Simulation summary

Crystal & Space group & Theory & Remark & Result \\
\hline
Sc4NO3 & Pm-3m & HSE & - & ΔEf -2.8 eV per atom \\
Na2NiCl5 & I4mm & r²SCAN & doubtful & me* 2.47 m_0 \\
Pd3O8 & R-3 & MACE-MPA-0 (machine-learned potential) & without LO-TO splitting & maximum zone-center phonon frequency (no LO-TO splitting) 780 1/cm \\
TaMnIrNi & Pmmm & GGA-PBEsol & - & ΔEf -0.4 eV per atom \\